First-principles data

unsupported 8-cation-layer (101) slab cleaved from ferroelectric o-ZrO₂ (Pca21), polar axis c, with 3 H2O taken up on each face and 1 × (H⁺ taken off on the positive face and H⁺ added on the negative face) per 37 Å² cell by r²SCAN+rVV10 (remark: not checked against measurements) -> polar displacement at the film center normalized to the bulk value (along the bulk polar direction) 109 %, in-plane cation–anion polar displacement magnitude δ_∥ at the film center 0.216 Å, polar displacement Δz (cation minus anion) in the central layers of the slab, toward the positive surface 0.231 Å
beta-silicon nitride, arsenic replacing nitrogen (As(N)), 6h N site, neutral, As relaxed off the site, averaged over directions by HSE06 (partly with r²SCAN force constants) + T-matrix and Boltzmann transport (remark: the same calculation in r2SCAN missed its lab check; may not be converged in the phonon mesh; this method makes the pure crystal's conductivity far too high; a defect's relative effect may be much too large) -> critical defect density n_c for a 10% loss of lattice thermal conductivity (LTC) at room temperature 3e+18 cm^-3, critical defect density n_c for a 50% loss of lattice thermal conductivity (LTC) at room temperature 4.4e+19 cm^-3
gas-phase reaction IrI4 → IrI3 + I by a collision-limit estimate on CCSD(T)//PBE0-D3(BJ) (remark: not checked against measurements; a ground state's spin is unsure; the program warned about an electronic state) -> log10 of the upper limit to the high-pressure-limit rate constant (s⁻¹) at 200 °C -6.3, log10 of the upper limit to the high-pressure-limit rate constant (s⁻¹) at 300 °C -2.3, log10 of the upper limit to the high-pressure-limit rate constant (s⁻¹) at 400 °C 0.5
unsupported w-AlN(0001) film (P6_3mc, 4 cation layers), bare, faces named by its polarization as cut by PBEsol on r²SCAN+rVV10 geometries (remark: not checked against measurements; the film left that phase as it relaxed, and what it became depends on the search) -> slab energy in excess of the bulk crystal divided by the total area of both surfaces 2.252 J/m², E_rel (ref. bulk WZ, P63mc) 585.5 meV per cation, vacuum level offset ΔE_vac (positive polar face minus negative polar face) -0.02 eV
gas-phase reaction Ti(NHMe)(NMe2)3 → Ti(NMe2)3 + NHMe by a collision-limit estimate on ωB97M-V//PBE0-D3(BJ) (remark: not checked against measurements; unsure, as CCSD(T) disagrees) -> log10 of the upper limit to the high-pressure-limit rate constant (s⁻¹) at 200 °C -18.3, log10 of the upper limit to the high-pressure-limit rate constant (s⁻¹) at 300 °C -11.8, log10 of the upper limit to the high-pressure-limit rate constant (s⁻¹) at 400 °C -7.3
AlN in the flat-layer P6_3/mmc-type hexagonal structure (planarity imposed), 16.7% of cation sites occupied by Sc, clamped to the wurtzite phase's (0001) plane at 0% biaxial strain, one quasi-random Al40Sc8N48 cell by LDA (remark: not checked against measurements) -> ΔE relative to the wurtzite film 289.0 meV per formula unit
α-Al2O3 [R-3c], Co on Al's site, in its lowest form at each charge by r2SCAN (remark: the supercell may bias an open shell's anisotropy; not checked against measurements) -> biaxial strain coefficient of the formation energy ((001) plane, tensile strain positive) in charge state -1, Fermi energy at the valence-band maximum -237 meV/%, slope of defect formation energy vs. tensile strain, uniaxial stress along [100], charge -1, Fermi level at the valence band edge -84 meV/%
borophosphosilicate glass with three B and two P to 14 Si (modelled as Si28B6P4O75), reaction Si-O + H2 → Si-H + H-O of one molecule with one Si-O bond, at one 1.61 Å bond picked for a low transition state, with the attacked Si bonded to 4 O, and the leaving O to 2 Si at an angle of 149° to the bond, with the molecule beside it, before it reacts by r²SCAN+rVV10 (remark: the glass is a bond-switching model) -> distance between the attacked Si and the leaving O 1.61 Å, distance of the molecule's attacking hydrogen atom from the attacked silicon atom 3.42 Å, distance of the transferred hydrogen from the incoming molecule's attacking hydrogen 0.74 Å, distance between the leaving O and the transferred H 3.33 Å
HF-induced splitting of the Si–N bond in a water-solvated silicon nitride cluster (Si(NHSiH₃)₂(OH)-NHSiH₃), 3 further explicit waters, etchant at 1 mol/L, an alternative to the lowest path found, associative path by DLPNO-CCSD(T)/CBS//B3LYP-D4 plus ωB97M-V/SMD solvation (remark: this method missed its lab check; ωB97M-V's Si-N barriers are far below those from measured etch rates) -> free energy of activation ΔG_act (25 °C, max. rise from reactants or any prior minimum) 61.1 kJ/mol
germanium [No. 227], C substituting for Ge at an extrinsic stacking fault (ESF) on (111), charge 0 by PBEsol on rescaled r²SCAN geometries (VASP) (remark: not checked against measurements) -> E_seg at the site nearest the fault plane, negative for binding -0.003 eV, segregation energy at the lowest-energy site near the fault (negative = bound) -0.011 eV
gaseous RhF2, name: rhodium difluoride by PBE0-D3(BJ)//ωB97X-D3(BJ) (remark: the doublet is spin-contaminated, so the true gap may differ much) -> ΔE_elec (doublet − quartet) 0.40 eV
SiICH₂CHCH₂* → CH₂CHCH₂* + SiI* on Ni-terminated δ-Ni₂Si(100) (lattice parameters b < a < c) by harmonic transition-state theory on optB88-vdW//rev-vdW-DF2 (remark: the same calculation in rev-vdW-DF2 missed its lab check on barriers; a bond is so stretched that an adsorbate may be little more than its pieces; the saddle has no imaginary mode on a rigid slab; an earlier saddle may be higher) -> log10 k_b (s⁻¹ per site, unit coverages) at 300 °C 7.3